Computed values

methylated amorphous SiO₂ as a model for SiOCH, with 2.8 Si–CH₃ nm⁻² and 1.4 OH nm⁻², reaction OH* + Si(nBu)(OH)3 → C4H11O3Si* + H2O (Si(nBu)(OH)3 = butyltrihydroxysilane), 1.45 nm² cell
functional: r²SCAN+rVV10
remark: not checked against measurements; one patch of a glass that a learned potential made; the slab may have a lower form
energy change of reaction from isolated reactants to adsorbed products: -0.94 eV
reaction energy including product desorption, relative to the separated reactants: -0.64 eV
byproduct desorption energy, E_des: 0.31 eV

InGaZnO₄ (amorphous, low density, 4.75 g/cm³), O atom (bonded to 2 In and 1 Zn; to 2 In and 2 Zn without the defect; 2.69 Å from the defect) at interstitial H (charge +1; as a hydroxyl; nearest metals Zn at 2.5 Å, Ga at 2.6 Å, Zn at 2.6 Å, In at 2.6 Å and In at 2.8 Å)
functional: r2SCAN
remark: not checked against measurements; a learned potential made the glass; without the cell's charged background, about 0.2 eV higher per unit of positive charge; with the core hole its sign may differ
initial-state ΔBE(O 1s) vs. the O mean in the defect-free film: -0.24 eV
ΔEB(O 1s, initial state) with respect to the same site in the defect-free cell: -0.24 eV